amorphous oxide of In and Zn in the atomic ratio 1:1, O atom (bonded to 3 In and 1 Zn; 2.95 Å from the defect) at interstitial H (charge -1; as H on metal; nearest metals Zn at 1.6 Å, In at 2.0 Å, In at 2.7 Å, Zn at 2.7 Å and Zn at 2.8 Å)
functional: r²SCAN
remark: such values missed their lab check; a learned potential made the glass; usually not the lowest form at this charge; includes a lasting rearrangement of the glass
¹⁷O quadrupolar coupling constant C_Q: -2.33 MHz
asymmetry ηQ of the quadrupole coupling tensor: 0.26

gaseous WCl5(NEt2), name: pentachloro(diethylamido)tungsten
functional: binary-encounter-Bethe (BEB) theory on Hartree-Fock orbitals with an ωB97M-V threshold
remark: not checked against measurements
total EI cross section (10 eV): 0.0630 Å²
total EI cross section (12 eV): 0.447 Å²
total EI cross section (15 eV): 3.00 Å²
total EI cross section (20 eV): 9.98 Å²
total EI cross section (30 eV): 20.2 Å²
total EI cross section (50 eV): 28.8 Å²

wurtzite AlN (space group P63mc, No. 186), complex formed by a nitrogen vacancy defect and germanium at the aluminum position, charge -1, spin 1/2, about Cs symmetry, nucleus: Al with 4 N at 1.86 to 1.90 Å, 5.27 Å from the atom with the most spin, mean of 2 alike
functional: DD-PBE0 on HSE06 geometries
remark: this charge is never the stable one; the sign means little, as η is near 1
e²qQ/h of ²⁷Al: 2.28 MHz

hexagonal La2O3, complex formed by a lanthanum vacancy defect and silicon at the lanthanum position, charge -1, spin 1/2, about C1 symmetry, nucleus: La with 7 O at 2.35 to 2.67 Å, 2.49 Å from the atom with the most spin, mean of 2 alike
functional: HSE06
remark: this charge is never the stable one
site spin magnetisation (Voronoi-cell integration): -0.009 electrons
d-projected spin magnetization within the atom's PAW sphere: -0.006 electrons

Nb in hcp Ru at the symmetric tilt grain boundary with boundary plane (11-21) and rotation axis [1-100], Ru substitutional site, 1.9 Å off the boundary plane, 1 solute/0.84 nm²
functional: r²SCAN
remark: this method missed its lab check
E_seg relative to a substitutional site in bulk Ru (negative if bound): -0.22 eV

a-InGaZnO (In:Ga:Zn = 1:1:2), metal atom (of those within 4 Å) whose 1s level changes most at an O vacancy (charge +2)
functional: HSE06 on r²SCAN geometries
remark: such values missed their lab check; a learned potential made the glass; some sites aren't minima in HSE06; most sites include a lasting rearrangement of the glass
absolute ⁷¹Ga C_Q (mean of 6 sites where that metal is Ga): 37.2 MHz
lower end of the range of unsigned ⁷¹Ga quadrupole couplings C_Q at 6 such gallium sites: 25.5 MHz
absolute ⁷¹Ga C_Q (highest of 6 sites where that metal is Ga): 64.2 MHz
1σ scatter in the magnitude of C_Q(⁷¹Ga) over 6 sites occupied by Ga: 14.3 MHz

amorphous oxide of Ga and Zn in the atomic ratio 5:1, O atom (bonded to 3 Ga; 3.00 Å from the defect) at interstitial H (charge +1; as a hydroxyl; nearest metals Ga at 2.4 Å, Ga at 2.4 Å, Ga at 2.8 Å, Ga at 3.0 Å and Ga at 3.1 Å)
functional: r²SCAN
remark: not checked against measurements; a learned potential made the glass; without the cell's charged background, about 0.2 eV higher per unit of positive charge; with the core hole its sign may differ
initial-state contribution to the O 1s binding energy shift from the average over O atoms in the defect-free film: -0.10 eV
initial-state O 1s core-level binding energy shift relative to the same atom in the defect-free structure: 0.22 eV

substitutional Mg at the Si site 1.9 Å below the Co/Si-terminated CoSi2(110) surface
functional: BEEF-vdW on rescaled rev-vdW-DF2 geometries
remark: the same calculation in rev-vdW-DF2 missed its lab check on pure metals
substitution energy of Mg for Si relative to bulk Mg and bulk Si: 1.28 eV
ΔE_seg (this site minus the equivalent site at 3.8 Å depth): 0.13 eV

antipolar Pbca HfO2 co-doped with 3.12% Y on the cation sublattice and 1.56% H on the anion sublattice, zero stress, one Hf31YO63H special quasirandom structure (SQS)
functional: HSE06 on r²SCAN+rVV10 geometries
remark: not checked against measurements
offset of the highest occupied level from that of the polar Pca2_1 phase, aligned at the anions: -0.11 eV
conduction band edge relative to that of the polar Pca21 phase, with levels aligned at the anions: -0.17 eV

fluorine at the Σ3 (112)[1-10] symmetric tilt grain boundary in fcc aluminum, one segregated atom for every 0.78 nm² of boundary
functional: r²SCAN
remark: this method missed its lab check
segregation energy from its most stable form, off the lattice sites beside an empty Al site, in bulk Al (negative if bound) (most stable site): -0.53 eV

β-Si3N4(0001) terminated with 6.0 NH2 and 6.0 NH groups per nm², reaction N-H* + N-Ta(NH2)4* → (N)2Ta(NH2)3* + NH3 (condensation; following N-H* + TaCl5 → N-TaCl4* + HCl and then N-TaCl4* + NH3 → N-TaCl3(NH2)* + HCl and then N-TaCl3(NH2)* + NH3 → N-TaCl2(NH2)2* + HCl and then N-TaCl2(NH2)2* + NH3 → N-TaCl(NH2)3* + HCl and then N-TaCl(NH2)3* + NH3 → N-Ta(NH2)4* + HCl; the grafted Ta is bonded to one NH of the surface), slab area 1.50 nm² per cell
functional: r²SCAN+rVV10
vacuum-referenced highest occupied level of the unreacted slab: -4.37 eV
vacuum-referenced LUMO level of the slab prior to the reaction: -0.98 eV

gas-phase reaction Ta(CH3O)3(NH2)2 + NH3 → Ta(CH3O)2(NH2)3 + CH3OH
functional: transition-state theory with Eckart tunneling on PBE0-D3(BJ)//ωB97X-D3(BJ)
remark: the same calculation in ωB97M-V missed its lab check on rates
log₁₀[k∞(100 °C)/(cm³ molec⁻¹ s⁻¹)]: -19.0
log₁₀[k∞(200 °C)/(cm³ molec⁻¹ s⁻¹)]: -17.8
log₁₀[k∞(300 °C)/(cm³ molec⁻¹ s⁻¹)]: -16.9
log₁₀[k∞(400 °C)/(cm³ molec⁻¹ s⁻¹)]: -16.3

hydroxylated monoclinic HfO2 (-111) facet with 2.3 terminal OH and 2.3 μ-OH groups per nm², surface Hf atom (bonded to 6 O, and to Cl of the adsorbate; 1.6 Å below the adsorbate-free surface's top heavy atom; one of 2 alike) beside intact adsorbed SOCl2, areal coverage of 0.76 per square nanometer
functional: PBEsol ΔSCF on r²SCAN+rVV10 geometries
remark: its lab check passed, but had no case like this; partly dissociated, with a bond stretched by over 18%; at best metastable, as a reacted form is lower; less sure for a transition metal in a compound
Hf 4f7/2 binding energy shift relative to the substrate peak: 0.18 eV

otherwise H-covered 2×1 surface of 3C-SiC(001), reaction CH3Cl(g) → CH3* + Cl* (dissociative adsorption) at the two atoms of one dimer (bare Si and bare Si), periodic surface cell, 1.52 nm²
functional: rev-vdW-DF2//r²SCAN+rVV10
remark: r2SCAN+rVV10 missed its lab check on barriers
energy barrier measured from the adsorbed state: 0.44 eV
energy of the transition state above the separated reactants: -0.21 eV
reverse reaction barrier: 3.99 eV

O_i near the a-Al2O3/a-InGaZnO4 interface, on the amorphous InGaZnO4 side of interface 2 at 0.5 Å, 1 O + 1 Zn neighbours in the +2 state and 1 Al + 2 In + 1 Zn in the -2 state
functional: HSE06
remark: one site in one model; this method missed its lab check
17O isotropic hyperfine interaction at the main spin-bearing atom, charge state +1: -51.5 MHz

hafnium zirconium oxide HfZrO4 (space group Pc, No. 7), germanium at the hafnium position, spin magnetic moments of 0 and 1 μB in charge states 0 and -1, respectively
functional: HSE06
remark: one charge is never the lowest (negative U); one vibration describes it poorly; from an extrapolated curve; such values missed their lab check
dimensionless Huang–Rhys coupling constant S for the defect relaxing in charge state -1 from its charge 0 geometry: 57

gas-phase dissociation Cr(CO)5(SMe2)⁺ → Cr(CO)5 + Me2S⁺
functional: ωB97M-V//ωB97X-D3(BJ)
remark: not checked against measurements; far from the other functionals; the double hybrid and the other functionals disagree
0 K dissociation energy: 3.03 eV

a-InGaZnO (In:Ga:Zn = 2:1:1), 13 O atoms (those within 4 Å of the defect) at an O vacancy (charge +2; the missing O was bonded to 1 In, 2 Ga and 1 Zn; nearest metals In at 1.9 Å, Ga at 2.2 Å, Zn at 2.2 Å, Ga at 2.3 Å and Zn at 2.9 Å)
functional: r²SCAN
remark: not checked against measurements; a learned potential made the glass; without the cell's charged background, about 0.2 eV higher per unit of positive charge
average O 1s XPS binding-energy shift (initial-state approximation, referenced to the same atoms without the defect): 0.28 eV

theta-Al2O3 (space group C2/m), N on O's site next to a vacancy of Al, charge 0, spin 1, on the Al site with 4 O at a mean 1.77 Å and the O site with 3 Al at a mean 1.83 Å, about Cs symmetry, nucleus: N with 1 O at 1.27 Å and 1 Al at 2.30 Å, part of the defect and with the most spin
functional: DD-PBE0 on HSE06 geometries
a_iso(¹⁴N): 35.6 MHz
dipolar hyperfine coupling T of ¹⁴N (A∥ = A_iso + 2T): -21.3 MHz
CQ(¹⁴N): 2.11 MHz
site spin magnetisation (Voronoi-cell integration): 1.434 electrons

a-InGaZnO (In:Ga:Zn = 1:3:2), O atom (bonded to 2 Ga and 1 Zn; 3.55 Å from the defect) at interstitial H (charge +1; as a hydroxyl; nearest metals Ga at 2.3 Å, Zn at 2.4 Å, Zn at 2.5 Å, Zn at 2.7 Å and Ga at 2.9 Å)
functional: r²SCAN
remark: not checked against measurements; a learned potential made the glass; includes a lasting rearrangement of the glass; without the cell's charged background, about 0.2 eV higher per unit of positive charge; with the core hole its sign may differ
initial-state contribution to the O 1s binding energy shift from the average over O atoms in the defect-free film: 0.99 eV
initial-state O 1s core-level binding energy shift relative to the same atom in the defect-free structure: 0.14 eV

α-cristobalite SiO2(101) surface with 4.9 single silanol groups per nm², O atom (in C10H10O3Sc; bonded to 2 O) of the adsorbed product of the step O-Sc(C5H5)2* + O3 → O-Sc(C5H5)(C5H5O3)* (earlier: ScCp3 binds at O-H and loses Cp as CpH), areal coverage of 0.61 per square nanometer
functional: HSE06 ΔSCF on r²SCAN+rVV10 geometries
remark: its lab check passed, but had no case like this; the product may have lower forms; less sure, as electrons probably drifted into a level that the hole pulls down
O 1s BE (vs. E_vac of the adsorbate-free surface, one-point calibration to experiment): 539.91 eV
O 1s binding energy shift relative to the substrate peak: 1.96 eV

interstitial H in a non-crystalline In-Mg-Zn mixed oxide (In:Mg:Zn = 3:1:2 by moles of metal), charge: +1, species: hydroxyl, metal neighbors of O: In 2.14 Å, Mg 2.15 Å, In 2.22 Å, H to next O: 2.29 Å
functional: r²SCAN
remark: a learned potential made the glass; this method's wavenumbers just missed their lab check
harmonic O–H stretch wavenumber: 3702 cm^-1
O-H bond length: 0.968 Å
H Bader charge: 0.55 e

MeCp adsorbed on Si-terminated HfSi(210) (axes b < c < a)
functional: RPBE//rev-vdW-DF2
remark: the same calculation in rev-vdW-DF2 missed its lab check
E_f (vs. CH4(g), H2(g)): 6.65 eV

(V_O + F) near the interface of amorphous SiO2 with overlying orthorhombic Hf0.5Zr0.5O2(100), located 1.8 Å inside the orthorhombic Hf0.5Zr0.5O2 layer from interface 1
functional: r²SCAN
remark: one site in one model; not checked against measurements
energy released on binding a free F atom, with the defect in charge state +1 both before and after: 7.14 eV
energy released on binding a free F atom, with the defect in charge state 0 both before and after: 6.16 eV
binding energy (positive if bound) relative to a free F atom (Fermi level at the CBM of orthorhombic Hf0.5Zr0.5O2): 5.92 eV